Calculated properties

| crystal | symmetry | system | method | remark | dissolution energy of In with elemental bulk In and Al as reference states [eV] |
|---|---|---|---|---|---|
| niobium trialuminide (NbAl3) | I4/mmm, no. 139 | In on the Al site, lowest-energy inequivalent site | PBEsol on r2SCAN geometries | not checked against measurements | 0.86 |